| compound | space group | system | theory | work function [eV] |
|---|---|---|---|---|
| CsCl-type IrGa | Pm-3m | (111) surface, ending in half a plane of Ga over Ir | DFT (r2SCAN) | 4.62 |
| Rh3PdIn4 | R-3m | (11-20) surface, ending in Rh3PdIn4 over Rh3PdIn4 | DFT (r2SCAN) | 4.66 |
| ZrCu2P2(0001) surface | P-3m1, #164 | Cu-terminated, with P beneath | DFT (r2SCAN) | 4.52 |
| Nd2Ni2In(2 0 1) surface | P4/mbm, #127 | Ni-terminated, with Nd beneath | DFT (r2SCAN) | 3.24 |
| Ti3TaN | Pm-3m | (110) surface, ending in half a plane of Ti over TiTaN | DFT (r2SCAN) | 3.13 |
| Ta2CoAl3(0001) surface | R-3m, #166 | terminated by 3 Al, with Ta beneath | DFT (r2SCAN) | 4.61 |
| HoMo6Se8 | R-3 | (11-20) surface, ending in Se over Se and Mo | DFT (r2SCAN) | 5.16 |
| Ti3AlC4(1 1 0) surface | Pm-3m, #221 | terminated by half a layer of Ti2C2, with TiAlC2 beneath | DFT (r2SCAN) | 4.47 |
| Zr3SiC(0 1 1) surface | Cmcm, #63 | terminated by 2 Zr, with Zr beneath | DFT (r2SCAN) | 3.64 |
| YMnSe3(1 0 0) surface | Pnma, #62 | Se-terminated, with Y beneath | DFT (r2SCAN) | 5.58 |
| Heusler ScNi2Ga(1 1 1) surface | - | Ni-terminated, with Ga beneath | DFT (r2SCAN) | 4.44 |
| double perovskite La2CoIrO6(1 1 -3) surface | - | O-terminated, with 3 O beneath | DFT (r2SCAN) | 4.38 |